Simulation summary

| crystal | space group | case | theory | remark | result |
|---|---|---|---|---|---|
| AuKPRb | Ama2, no. 40 | Si-for-P substitution (Si$_\text{P}$), sublattice concentration 1/8 | PBEsol | doubtful | calculated largest gap near E$_F$ 0.419 eV |
| CsTe$_4$ | P2$_1$/c, no. 14 | neutral Te self-interstitial (Te$_\text{i}$), simulation box of 40 atoms | revM11 | - | calculated largest gap near E$_F$ 5.034 eV; calculated gap between the highest occupied and lowest unoccupied levels 5.034 eV |